crystal  case  theory  result
isolated neutral Rh–Ta atom pair  lowest-energy state found, separate α and β spatial orbitals  scalar-relativistic r²SCAN  expectation value of S² (0.35 Å apart) 2.00; expectation value of S² (0.4 Å apart) 0.77; expectation value of S² (0.45 Å apart) 6.02; expectation value of S² (0.5 Å apart) 6.00; expectation value of S² (0.6 Å apart) 6.00; expectation value of S² (0.7 Å apart) 6.00
gaseous V(O)Me3⁻  doublet, anion of: trimethyloxovanadium  ωB97X-D3(BJ)  V-O distance 1.598 Å; shortest V-C distance (center to ligand) 2.090 Å; longest V-C distance (center to ligand) 2.115 Å; smallest C-V-C angle 101 degrees; largest C-V-C angle 112 degrees; smallest C-V-O angle 106 degrees